{"formula": "CH3C(N)NCH2* on Cu(111)", "xc": "rev-vdW-DF2", "d_min(N–Cu), adsorbate N to surface Cu [angstrom]": 1.93, "longest C–N bond in the adsorbed species [angstrom]": 1.43, "C–C bond distance in the adsorbate [angstrom]": 1.50}